Simulation summary

amorphous oxide of In and Zn in the atomic ratio 1:3, Zn atom (bonded to 4 O; 3.95 Å from the defect) at an O vacancy holding one H (charge +1; as H on metal; the missing O was bonded to 3 In and 1 Zn; nearest metals In at 2.0 Å, In at 2.3 Å, Zn at 2.6 Å, In at 2.7 Å and In at 3.6 Å) by DFT-r2SCAN (remark: not checked against measurements; a learned potential made the glass; without the cell's charged background, about 0.2 eV higher per unit of positive charge; with the core hole its sign may differ) => Zn 1s BE shift (initial state only) vs. mean Zn BE of the defect-free film 0.17 eV, initial-state ΔBE(Zn 1s) vs. the same atom without the defect 0.30 eV
amorphous oxide of In and Zn in the atomic ratio 1:2, Zn atom (neighbours O at 2.03, 2.06, 2.11 and 2.28 Å; H at 1.65 Å; nearest metal Zn at 2.80 Å; 1.65 Å from the defect) at an O vacancy holding one H (charge -1; as H on metal; the missing O was bonded to 4 Zn; nearest metals Zn at 1.7 Å, Zn at 1.8 Å, Zn at 2.3 Å, Zn at 3.2 Å and Zn at 3.4 Å) by DFT-r2SCAN (remark: not checked against measurements; a learned potential made the glass; it may ionize in a larger cell; metals trap two of the electrons, and in HSE06 such forms are almost never as stable as charge +1; includes a lasting rearrangement of the glass; without the cell's charged background, about 0.2 eV higher per unit of positive charge; with the core hole its sign may differ) => Zn 1s BE shift (initial state only) vs. mean Zn BE of the defect-free film 0.47 eV, initial-state ΔBE(Zn 1s) vs. the same atom without the defect 0.54 eV
amorphous phase of In-Ga-Zn-O with 2:1:3 cation stoichiometry, Zn atom (bonded to 4 O; 3.86 Å from the defect) at an O vacancy (charge +2; the missing O was bonded to 2 In and 2 Zn; nearest metals Zn at 1.8 Å, In at 2.6 Å, Zn at 2.6 Å, In at 2.7 Å and In at 3.4 Å) by DFT-r2SCAN (remark: not checked against measurements; a learned potential made the glass; includes a lasting rearrangement of the glass; without the cell's charged background, about 0.2 eV higher per unit of positive charge; with the core hole its sign may differ) => Zn 1s BE shift (initial state only) vs. mean Zn BE of the defect-free film 0.49 eV, initial-state ΔBE(Zn 1s) vs. the same atom without the defect -0.02 eV
amorphous oxide of Ga and Zn in the atomic ratio 1:1, Zn atom (bonded to 4 O; 3.61 Å from the defect) at interstitial H (charge -1; as a hydroxyl; nearest metals Zn at 2.3 Å, Zn at 2.5 Å, Zn at 2.6 Å, Zn at 2.6 Å and Ga at 2.8 Å) by DFT-r2SCAN (remark: not checked against measurements; a learned potential made the glass; metals trap two of the electrons; without the cell's charged background, about 0.2 eV higher per unit of positive charge; with the core hole its sign may differ) => Zn 1s BE shift (initial state only) vs. mean Zn BE of the defect-free film -0.22 eV, initial-state ΔBE(Zn 1s) vs. the same atom without the defect -0.02 eV
amorphous phase of In-Ga-Zn-O with 1:1:4 cation stoichiometry, Zn atom (bonded to 4 O; 3.56 Å from the defect) at an O vacancy with one H 3.4 Å away (charge -1; as H on metal; the missing O was bonded to 1 Ga and 2 Zn; the metals nearest to the vacant site are Zn at 1.6 Å, Zn at 1.7 Å, Zn at 2.1 Å, Zn at 2.2 Å and Zn at 3.3 Å) by DFT-r2SCAN (remark: not checked against measurements; a learned potential made the glass; it may ionize in a larger cell; metals trap two of the electrons, and in HSE06 such forms are almost never as stable as charge +1; includes a lasting rearrangement of the glass; without the cell's charged background, about 0.2 eV higher per unit of positive charge; with the core hole its sign may differ) => Zn 1s BE shift (initial state only) vs. mean Zn BE of the defect-free film 0.16 eV, initial-state ΔBE(Zn 1s) vs. the same atom without the defect -0.12 eV
amorphous phase of In-Ga-Zn-O with 5:1:6 cation stoichiometry, Zn atom (bonded to 4 O; 3.73 Å from the defect) at an O vacancy (charge 0; the missing O was bonded to 2 In and 2 Zn; nearest metals In at 1.8 Å, In at 1.9 Å, Zn at 2.0 Å, Zn at 2.6 Å and Ga at 3.7 Å) by DFT-r2SCAN (remark: not checked against measurements; a learned potential made the glass; with the core hole its sign may differ) => Zn 1s BE shift (initial state only) vs. mean Zn BE of the defect-free film 0.14 eV, initial-state ΔBE(Zn 1s) vs. the same atom without the defect 0.01 eV